Simulation summary

| formula | symmetry | case | method | remark | result |
|---|---|---|---|---|---|
| hydroxylated (001) face of monoclinic-phase HfO2 bearing 7.6 bridging OH groups per square nanometer | - | N atom (in C7H12HfNO; bonded to 2 C and Hf, and to Hf of the surface) of the adsorbed product of the step O-Hf(C5H5)(NMe2)2* + H2O → O-Hf(C5H5)(NMe2)(OH)* + HNMe2 (earlier: HfCp(NMe2)3 binds at O-H and loses NMe2 as HNMe2), adsorbed at a surface density of 0.95 × 10¹⁴ per cm² | HSE06 ΔSCF on r²SCAN+rVV10 geometries | not checked against measurements; the product may have lower forms | core-level N 1s binding-energy shift (relative to N bonded to 2 C and Hf in gaseous HfCp(NMe2)3, a mean over 3 such atoms) 0.09 eV |
| amorphous 1:3:6 indium-gallium-zinc oxide | - | O atom (of those within 4 Å) whose 1s level changes most at an O vacancy (charge +2) | r²SCAN with a full core hole | such values missed their lab check; a learned potential made the glass; some sites aren't minima in HSE06; most sites include a lasting rearrangement of the glass | centroid of the O K-edge absorption (over 528 to 548 eV, with 1 eV broadening, calibrated to ZnO's measured peak, mean over 37 sites) 538.57 eV; centroid of the O K-edge absorption (over 528 to 548 eV, with 1 eV broadening, calibrated to ZnO's measured peak, lowest of 37 sites) 538.13 eV; centroid of the O K-edge absorption (over 528 to 548 eV, with 1 eV broadening, calibrated to ZnO's measured peak, highest of 37 sites) 539.08 eV; scatter (1σ) of the centroid of the O K-edge absorption (over 37 sites) 0.23 eV; centroid of the O K-edge absorption (over 528 to 548 eV, with 1 eV broadening, calibrated to ZnO's measured peak, mean over the 4 sites where it's bonded to 2 Ga and 1 Zn) 538.77 eV; centroid of the O K-edge absorption (over 528 to 548 eV, with 1 eV broadening, calibrated to ZnO's measured peak, mean over the 3 sites where it's bonded to 2 Ga and 2 Zn) 538.30 eV |
| ZnCl2 (bulk) | Pna21 | etch reaction ZnCl2(s) + Htfac(g) → ZnCl(tfac)(g) + HCl(g) (tfac = trifluoroacetylacetonate) | rev-vdW-DF2//r²SCAN+rVV10 | only r2SCAN+rVV10 has a lab check's verdict | overall reaction energy per atom removed 1.54 eV |
| GaAs | - | Ga_{As}-O_{As}, charge -1, atom: O with 3 Ga at 2.01 to 2.03 Å, part of the defect | r²SCAN ΔSCF | such values missed their lab check; one k-point can split like atoms by about 0.3 eV | core-level O 1s binding-energy shift (relative to O on As's site at charge +1) -0.41 eV; initial-state part of the O 1s shift (relative to O on As's site at charge +1) -0.40 eV; final-state (screening) part of the O 1s shift (relative to O on As's site at charge +1) -0.01 eV |
| gas-phase ion-pair formation e⁻ + Hdmamp → (CH3)2NCHC(CH3)2OH⁺ + H⁻ + e⁻ | - | parent molecule: 1-dimethylamino-2-methyl-2-propanol | CCSD(T)//ωB97X-D3(BJ) | not checked against measurements | thermochemical threshold energy at 0 K 8.35 eV |
| distorted, bare (100) slab of cubic TaN | - | Si atom (bonded to O and 3 C) of intact adsorbed SiMe3(OMe), adsorbed at a surface density of 0.65 × 10¹⁴ per cm² | r²SCAN ΔSCF on r²SCAN+rVV10 geometries | not checked against measurements; the thin slab distorts; the surface is metastable, as it has a lower form; the slab is probably too thin, so it may be 0.4 eV off; at best metastable, as a reacted form is lower; the hole is probably overscreened in this small cell | core-level Si 2p3/2 binding-energy shift (relative to Si bonded to O and 3 C in gaseous SiMe3(OMe), after adding the adsorbate-free surface's work function) -0.16 eV; final-state (screening) part of the Si 2p3/2 shift (relative to Si bonded to O and 3 C in gaseous SiMe3(OMe), after adding the adsorbate-free surface's work function) -1.78 eV |
| amorphous-phase Rh35Ti65 | - | melted and then quenched | DFT (PBEsol) | a learned potential made the glass | shortest distance from Rh to the nearest Rh 2.53 Å; shortest distance from Rh to the nearest Ti 2.31 Å; shortest distance from Ti to the nearest Ti 2.49 Å |
| GaN(0001), with OH on three in four of the top Ga atoms and H2O on the rest | - | surface O atom (bonded to Mo of the adsorbate; accepting an H bond from O; 1.6 Å above the adsorbate-free surface's top heavy atom) beside reacted MoF6 (turned into F6MoO (with O from the slab, on Ga)), coverage 0.95 per nm² | r²SCAN on r²SCAN+rVV10 geometries | the slab has an unscreened polarization field; the surface is metastable, as it has a lower form; other products may be lower | Bader charge of O (ground state) -0.74 e |